Computed values

- H_i defect in amorphous In-Ga-Zn oxide, cation ratio In:Ga:Zn = 1:1:2: HSE06 (remark: a learned potential made the glass; not checked against measurements; leaves out levels buried in the valence band; some of its traps are shallow in r2SCAN, and may ionise in a larger cell) standard deviation over sites of the filled Kohn-Sham defect level (charge -1, as a hydroxyl beside two trapped electrons) 0.41 eV
- interstitial H in amorphous In-Zn oxide (In:Zn = 1:1): HSE06 (relaxed in HSE06) (remark: a learned potential made the glass; not checked against measurements; leaves out levels buried in the valence band; some of its traps are shallow in r2SCAN, and may ionise in a larger cell) standard deviation over sites of the filled Kohn-Sham defect level (charge -1, as a hydroxyl beside two trapped electrons) 0.28 eV
- one hydrogen atom at an oxygen vacancy site in a-InGaZnO₄ (cooling rate of 3 K/ps): r2SCAN (remark: a learned potential made the glass; not checked against measurements; leaves out levels buried in the valence band; some of its traps are shallow in r2SCAN, and may ionise in a larger cell) standard deviation over sites of the filled Kohn-Sham defect level (charge -1) 0.25 eV
- an O vacancy holding one H in amorphous In-Ga-Zn oxide (In:Ga:Zn = 2:1:3): HISS (remark: a learned potential made the glass; not checked against measurements; leaves out levels buried in the valence band; some of its traps are shallow in r2SCAN, and may ionise in a larger cell) standard deviation over sites of the filled Kohn-Sham defect level (charge -1) 0.44 eV
- oxygen vacancy (V_O) in amorphous indium gallium oxide with In:Ga = 2:1: r2SCAN (remark: a learned potential made the glass; probably too shallow; leaves out levels buried in the valence band; some of its traps are shallow in r2SCAN, and may ionise in a larger cell) standard deviation over sites of the filled Kohn-Sham defect level (charge 0) 0.31 eV
- interstitial hydrogen in amorphous indium zinc oxide (In:Zn = 1:2): HSE06 (remark: a learned potential made the glass; not checked against measurements; leaves out levels buried in the valence band; some of its traps are shallow in r2SCAN, and may ionise in a larger cell) standard deviation over sites of the filled Kohn-Sham defect level (charge -1, as a hydroxyl beside two trapped electrons) 0.43 eV
- O vacancy holding one H in amorphous In-Ga oxide (In:Ga = 1:1): HSE06 (remark: a learned potential made the glass; not checked against measurements; leaves out levels buried in the valence band; some of its traps are shallow in r2SCAN, and may ionise in a larger cell) standard deviation over sites of the filled Kohn-Sham defect level (charge -1) 0.47 eV
- H_i defect in amorphous In-Ga-Zn oxide, cation ratio In:Ga:Zn = 4:1:1: DD-PBE0 (remark: a learned potential made the glass; not checked against measurements; leaves out levels buried in the valence band; some of its traps are shallow in r2SCAN, and may ionise in a larger cell) standard deviation over sites of the filled Kohn-Sham defect level (charge -1, as a hydroxyl beside two trapped electrons) 0.43 eV
- H_i defect in amorphous In-Ga-Zn oxide, cation ratio In:Ga:Zn = 4:2:3: DD-PBE0 (remark: a learned potential made the glass; not checked against measurements; leaves out levels buried in the valence band; some of its traps are shallow in r2SCAN, and may ionise in a larger cell) standard deviation over sites of the filled Kohn-Sham defect level (charge -1, as a hydroxyl beside two trapped electrons) 0.48 eV
- an O vacancy holding one H in amorphous In-Ga oxide (In:Ga = 1:5): r2SCAN (remark: a learned potential made the glass; not checked against measurements; leaves out levels buried in the valence band; some of its traps are shallow in r2SCAN, and may ionise in a larger cell) standard deviation over sites of the filled Kohn-Sham defect level (charge -1) 0.34 eV